DFT results

| crystal | space group | observed | method | result |
|---|---|---|---|---|
| Ga2Si4O11 | P1, No. 1 | - | DFT (r2SCAN) | density 3.05 g/cm³; cohesive energy 5.98 eV/atom |
| CaSiBr | P-3m1, No. 164 | - | DFT (PBE) | density 2.87 g/cm³; energy above competing phases 60 meV/atom; cohesive energy 3.78 eV/atom; states at Fermi level 0.24 per eV per atom |
| ZrScY2Sb2 | P-4m2, No. 115 | - | DFT (r2SCAN) | density 6.02 g/cm³; cohesive energy 4.82 eV/atom |
| GaS | C2/m, No. 12 | GaS (hexagonal (lamellar), P63/mmc): density = 3.86 g/cm³ | r2SCAN+D4 | density 3.90 g/cm³ |
| RhOF | F-43m, No. 216 | - | DFT (r2SCAN) | density 5.35 g/cm³; energy above competing phases 128 meV/atom; cohesive energy 4.23 eV/atom |
| Mg6V4As2O21 | C2 | - | DFT (r2SCAN) | density 3.51 g/cm³; energy above competing phases 9 meV/atom; cohesive energy 5.39 eV/atom |
| Al3Ga4Ni3 | Im-3m, No. 229 | - | DFT (r2SCAN) | density 6.20 g/cm³; energy above competing phases 55 meV/atom; cohesive energy 3.98 eV/atom; states at Fermi level 0.25 per eV per atom |
| VLi2O2N | C2/c, No. 15 | - | r2SCAN+rVV10 | density 2.75 g/cm³; energy above competing phases 93 meV/atom; cohesive energy 5.09 eV/atom |